{"formula": "wurtzite AlN", "sg": "P6₃mc", "case": "Ca-vacancy pair (Ca_Al–v_N), spin magnetic moments of 0 and 1 μB in charge states 0 and -1, respectively", "xc": "HSE06 + one-dimensional multiphonon theory", "remark": "from an extrapolated curve; such values missed their lab check badly, and real capture can be far faster", "direct multiphonon capture cross-section at 300 K (electron capture at charge 0) [cm²]": 4.3e-16, "direct multiphonon capture cross-section at 150 K (electron capture at charge 0) [cm²]": 5.9e-16, "direct multiphonon capture cross-section at 450 K (electron capture at charge 0) [cm²]": 3.5e-16, "direct multiphonon capture coefficient at 300 K (electron capture at charge 0) [cm³/s]": 9.1e-09, "activation energy of the capture cross-section near 300 K (electron capture at charge 0) [eV]": -0.01}
{"formula": "a bilayer of GaSe-type GaInS2 (S-In-Ga-S from the bottom) on GaSe in AbbA AbbA stacking", "case": "sites lettered from the bottom, anions in capitals, strained to a common lattice", "xc": "rev-vdW-DF2", "remark": "not checked against measurements", "electrostatic potential step (vacuum above minus below) [mV]": 239.1}
{"formula": "aqueous species Ta(C₂O₄)₂(OH)₂(H₂O)⁻", "case": "pentagonal bipyramidal, singlet, ligand bound by 4 carboxyl O; ligand, in any protonation state: oxalate", "xc": "ωB97M-V/SMD//B3LYP-D4 with no outer waters", "lowest Wiberg bond order from Ta to the ligand's carboxyl O": 0.46, "highest Wiberg bond order from Ta to the ligand's carboxyl O": 0.56, "lowest Wiberg bond order from Ta to hydroxide": 0.90, "highest Wiberg bond order from Ta to hydroxide": 1.02, "Wiberg bond order from Ta to water": 0.34}
{"formula": "wurtzite-phase GaN(0001) capacitor with IrO₂-terminated SrIrO₃(001) top and bottom electrodes shorted together", "case": "8 cation planes thick, cubic perovskite SrIrO3 strained to fit the film, single domain, at the interface that the polarization points away from", "xc": "r2SCAN+rVV10", "remark": "not checked against measurements; an electrode reconstructed; an interface reacted", "areal density of contacts from the film's N to the electrode's Sr [per nm²]": 1.3, "shortest length of contacts from the film's N to the electrode's Sr [Å]": 3.01, "mean length of contacts from the film's N to the electrode's Sr [Å]": 3.01}
{"formula": "zinc-blende AlAs", "case": "Si-Si pair (Si_Al–Si_Al), charge 0, Cs symmetry, local vibrational mode: the 5th highest of 6 found about its light atoms, mostly of atoms other than the defect's Si and Si, in a phonon gap", "xc": "r²SCAN", "remark": "its lab check passed, but had no case like this; the defect has a further local mode, which wasn't calculated", "isotope shift of the harmonic wavenumber (³⁰Si in place of ²⁸Si at both of the defect's Si) [cm-1]": -0.3}
{"formula": "diamond cubic Si", "case": "In-Te pair (In_Si–Te_Si), charge 0, spin 1/2, about C3v symmetry, nucleus: Si with 4 Si at 2.35 to 2.36 Å, 5.77 Å from the atom with the most spin, mean of 6 alike", "xc": "DD-PBE0 on HSE06 geometries", "remark": "the cell is far too small for this state; the isotropic part lacks core polarization", "isotropic ²⁹Si hyperfine coupling a [MHz]": -21.5, "axial ²⁹Si hyperfine coupling b (A∥ = a + 2b) [MHz]": -0.34}
{"formula": "Al3Sc", "sg": "Pm-3m", "case": "randomly placed Cl atoms on Al sites, 2.9 per 100 lattice sites, or 4% of the Al sites, atoms at rest, averaged over directions", "xc": "PBEsol + Kubo-Greenwood", "residual resistivity [μΩ cm]": 48.5, "residual resistivity per defect concentration [μΩ cm per % of sites]": 17}
{"formula": "bare Co(0001)", "case": "reaction SiH4 → SiH3* + H* (dissociative adsorption), 0.84 nm² cell", "xc": "RPBE//r2SCAN+rVV10", "remark": "not checked against measurements", "adsorption energy before reaction (negative if bound) [eV]": -1.03, "reaction energy (from the separated reactants to the product) [eV]": -1.19, "reaction energy (from the separated reactants to the product, at the best site found) [eV]": -1.26}
{"formula": "wurtzite GaN", "sg": "P63mc", "case": "Fe on Ga's site next to Zn on Ga's site, charge -1, spin 5/2, about Cs symmetry, nucleus: Fe with 4 N at 1.92 to 1.98 Å, part of the defect and with the most spin", "xc": "DD-PBE0 on HSE06 geometries", "remark": "transition-metal guests' couplings missed their lab check; the orbital term is left out, and may be large", "isotropic ⁵⁷Fe hyperfine coupling a [MHz]": -14.4, "axial ⁵⁷Fe hyperfine coupling b (A∥ = a + 2b) [MHz]": -0.13}
{"formula": "otherwise clean (110)-oriented InAs surface", "case": "reaction Ga(C2H5)2* → GaC2H5* + H* + C2H4(g) (β-hydride elimination; the group's β H atom goes to a surface In atom that is bonded to its site) at two bonded surface atoms (In-H and As-Ga(C2H5)2), 1.57 nm² surface cell", "xc": "HSE06-D3(BJ)//r2SCAN+rVV10", "remark": "not checked against measurements", "reaction energy (to the separated products) [eV]": 1.72, "reaction energy (to the adsorbed products, before desorption) [eV]": 1.11, "desorption energy of the gaseous product [eV]": 0.61}
{"formula": "amorphous In-Ga-Zn-O (In:Ga:Zn = 5:1:6)", "case": "O atom (bonded to 1 In and 3 Zn; 3.59 Å from the defect) at interstitial H (charge +1; as a hydroxyl; nearest metals In at 2.4 Å, Zn at 2.5 Å, In at 2.6 Å, In at 2.7 Å and In at 3.0 Å)", "xc": "LAK on r2SCAN geometries", "remark": "such values missed their lab check; a learned potential made the glass", "quadrupole coupling C_Q of ¹⁷O [MHz]": -2.60}
{"formula": "amorphous SiO₂ with a surface concentration of 1.4 free –OH sites/nm²", "case": "etch step (*O)3Si(OH) + HF(g) + NH3(g) → (*O)2SiF(OH) + *OH + NH3(g) (HF breaking the Si-O back bond, with NH3 as the proton's relay), at the Si atom initially coordinated to four O atoms at 1.62, 1.63, 1.65 and 1.66 Å, breaking the 1.66 Å bond, 1.45 nm² supercell", "xc": "r2SCAN+rVV10", "remark": "this method missed its lab check on barriers; a higher saddle may lie on the way; one patch of a glass that a learned potential made; one site of one small amorphous model; other bonds change too; the saddle covers only a later part of the step; the saddle may be that of another motion; the surface is metastable, as it has a lower form", "overall barrier (largest rise from any state to a later one, desorption included) [eV]": 0.80}
{"formula": "clean copper (100) surface", "case": "ordered monolayer of the carboxylic acid C13H10O2 (R-COOH → RCOO* + ½ H2, R = biphenyl-4-yl), molecular coverage 4.51 nm⁻², 2 per periodic cell", "xc": "BEEF-vdW on rev-vdW-DF2 geometries", "remark": "this kind of calculation missed its lab check; such changes were mostly too negative", "change in work function on coating [eV]": -1.29}
{"formula": "HfN", "sg": "Fm3̄m", "case": "V_Hf–I complex, I adjacent to 6 N and 12 Hf, including the cost of creating the Hf vacancy, relative to gas-phase I2 and pure hafnium", "xc": "r2SCAN+rVV10 on rescaled r2SCAN geometries", "remark": "not checked against measurements", "solution energy (without zero-point energy) [eV]": 8.48, "solution energy (with zero-point energy from r2SCAN) [eV]": 8.50}
{"formula": "Si–O bond cleavage in the low-k organosilicate cluster model Si(OSiH₃)(CH₃)₂–OSiH₃ by HF₂⁻ with NH₄⁺ in aqueous solution", "case": "3 extra explicit H2O, [preassociated etchant] = 1 M, associative mechanism", "xc": "PBE0-D3(BJ)/SMD//B3LYP-D4", "remark": "this method missed its lab check", "Gibbs energy of the reactant complex relative to the separated reactants (25 °C) [kJ/mol]": 25.4, "Gibbs energy of the first transition state relative to the separated reactants (Si-F forms and H transfer, 25 °C) [kJ/mol]": 80.8, "Gibbs energy of the intermediate relative to the separated reactants (adduct, 25 °C) [kJ/mol]": 71.9, "Gibbs energy of the second transition state relative to the separated reactants (Si-O breaks and 2 H transfers, 25 °C) [kJ/mol]": 78.5, "Gibbs energy of the product complex relative to the separated reactants (25 °C) [kJ/mol]": 32.7}
{"formula": "SiH₃CH₃* dissociation to SiH₂CH₃* + H* on the (101̄2) face of Si-terminated NbSi₂ carrying 3.9 N(CH₃)₂ per nm²", "case": "surface cell area 1.53 nm²", "xc": "optB88-vdW//rev-vdW-DF2", "remark": "the same calculation in rev-vdW-DF2 missed its lab check on clean surfaces' barriers; the layer rearranges into a higher form than its reference, and a lower one may exist; it binds differently on the clean surface", "energy of the transition state less that on the clean surface, both relative to the gas [eV]": 0.72}
{"formula": "H₂O₂ + HfF₃(NH₂) → NH₃ + HfF₃(OOH) (in water)", "case": "1 mol dm⁻³ in pure water, undissociated forms, no explicit solvent", "xc": "PBE0-D3(BJ)/SMD//B3LYP-D4", "remark": "checked against only a few measurements", "Gibbs energy of reaction at 25 °C [kJ/mol]": -65.5}
{"formula": "V_O carrying 2 extra H atoms near the HfO₂/Si(001) heterointerface", "case": "d = 6.5 Å from interface 1 (upper Si(001)/a-HfO₂ interface) into amorphous HfO₂", "xc": "TASK", "remark": "one site in one model; the same calculation in HSE06 missed its lab check", "transition level above valence band of Si (+2/0) [eV]": 0.74}
{"formula": "interstitial Ag atom in organosilicate glass (SiCOH) with 25% CH₂ bridges", "case": "q = -1, midgap Fermi level, mean over the most stable site in each supercell", "xc": "HSE06 on r2SCAN geometries", "remark": "not checked against measurements; the glass is a bond-switching model", "solution energy (against a free Ag atom) [eV]": 1.05}
{"formula": "adsorbate-free GaAs(110)", "case": "etch step *Ga + *AsH2 + HCl(g) → *Ga-Cl + AsH3(g) (HCl turning AsH2 into AsH3; once the site has reacted with 2 HCl), 1.35 nm² surface cell", "xc": "transition-state theory on RPBE//r2SCAN+rVV10", "remark": "not checked against measurements; a lower path may exist", "log10 of the rate of crossing the barrier in s⁻¹ (from the gas at 1 Torr, per free site, 25 °C)": -7.6, "log10 of the rate of crossing the barrier in s⁻¹ (from the gas at 1 Torr, per free site, 250 °C)": -3.0, "log10 of the rate of crossing the barrier in s⁻¹ (from the gas at 1 Torr, per free site, 600 °C)": -0.5}
{"formula": "indium zinc oxide (amorphous, 1 In per 5 Zn)", "case": "Zn atom (bonded to 4 O; 3.20 Å from the defect) at interstitial H (charge -1; as H on metal; nearest metals In at 1.8 Å, Zn at 1.8 Å, Zn at 2.8 Å, Zn at 2.9 Å and Zn at 3.0 Å)", "xc": "r²SCAN", "remark": "not checked against measurements; a learned potential made the glass; usually not the lowest form at this charge; without the cell's charged background, about 0.2 eV higher per unit of positive charge; with the core hole its sign may differ", "initial-state Zn 1s binding-energy shift (relative to its element's mean in the defect-free film) [eV]": -0.36, "initial-state Zn 1s binding-energy shift (relative to the same atom without the defect) [eV]": -0.05}
{"formula": "OH-terminated amorphous HfO₂ (6.7 OH nm⁻²)", "case": "Cl atom (bonded to Nb; Cl-Nb 2.32 Å; one of 3 alike) of intact adsorbed NbCl5, adsorbate coverage of 0.84 per nm²", "xc": "r2SCAN ΔSCF on r2SCAN+rVV10 geometries", "remark": "not checked against measurements; one small patch, and a learned potential made the glass; a bond of the surface opens", "core-level Cl 2p3/2 binding-energy shift (relative to Cl bonded to Nb in gaseous NbCl5, a mean over 5 such atoms) [eV]": -3.09, "initial-state part of the Cl 2p3/2 shift (relative to Cl bonded to Nb in gaseous NbCl5, a mean over 5 such atoms) [eV]": -2.20, "final-state (screening) part of the Cl 2p3/2 shift (relative to Cl bonded to Nb in gaseous NbCl5, a mean over 5 such atoms) [eV]": -0.89}
{"formula": "amorphous In-Ga-Zn-O (In:Ga:Zn = 1:3:6)", "case": "Zn atom (bonded to 4 O; 3.28 Å from the defect) at an O vacancy with one H 4.0 Å away (charge -1; as H on metal; the missing O was bonded to 2 Ga and 2 Zn; the metals nearest to the vacant site are Ga at 1.3 Å, Zn at 1.8 Å, Zn at 2.0 Å, Zn at 3.1 Å and Ga at 3.6 Å)", "xc": "HSE06 on r2SCAN geometries", "remark": "such values missed their lab check; a learned potential made the glass; metals trap two of the electrons, and in HSE06 such forms are almost never as stable as charge +1; includes a lasting rearrangement of the glass", "quadrupole coupling C_Q of ⁶⁷Zn [MHz]": 10.7}
{"formula": "interstitial Pt atom in organosilicate glass (SiCOH) with 25% CH₂ bridges", "case": "q = 0 e, averaged over the simulation cells", "xc": "r2SCAN+rVV10 on r2SCAN geometries", "remark": "not checked against measurements; the glass is a bond-switching model; a lower path may be missing", "barrier to migrate 10 Å from its lowest site [eV]": 2.22}